DFT results

silicon (111) terminated atop every surface silicon atom by hydrogen, with 5.2 hydrogen per nm² exchanged for chlorine, one impact of a neutral 50 eV Ar atom, impinging normally, impact parameters 1.16 Å (Cl, 2.0 Å above the top) and 1.16 Å (Si, 0.1 Å below the top), slab 0 K
functional: r²SCAN molecular dynamics
remark: one trajectory, not a mean
closest approach d_min of the incident particle to any Cl atom: 1.62 angstrom
closest approach d_min of the incident particle to any H atom: 2.32 angstrom
closest approach d_min of the incident particle to any Si atom: 1.61 angstrom
max. recoil energy (target Si atoms): 6.98 eV
max. recoil energy (target Cl atoms): 13.39 eV
max. recoil energy (target H atoms): 0.99 eV